DFT results

Within LDA, monoclinic GeSiAs2O (Cc) (biaxially strained by -3.6% in the (100) plane, cell otherwise fixed) is found to have a directional harmonic mean hole mass ⟨1/m_h*⟩⁻¹ of 0.386 m0.
Within GFN1-xTB (tight binding), trigonal WMoS2Se2 (P3m1) ((0001)-plane biaxial strain: +0.75%) is found to have a directional harmonic mean hole mass ⟨1/m_h*⟩⁻¹ of 0.672 m0, a total energy per atom referenced to zero strain of 1.243 meV per atom and a mean in-plane stress (negative in compression) of 1.413 GPa.